G0W0 with spin-orbit coupling gives ordered Sb2Te1.5S1.5 (Pmc21) a calculated band gap of 0.50 eV.

r2SCAN+rVV10 gives Hg2CdZnS4 (I-42m) a shear modulus of 18 GPa and a Young's modulus of 48 GPa.

r²SCAN predicts that CaRuPF (P4/nmm) has a bulk modulus of 99 GPa.

r²SCAN predicts that the dilute limit of H doping in V5Ga2C3 (R-3m) has a heat of solution of H on C's site of 0.15 eV, a heat of solution of H on C's site at saturation of 0.37 eV and a change of volume by one atom of H on C's site of -2.0 Å³.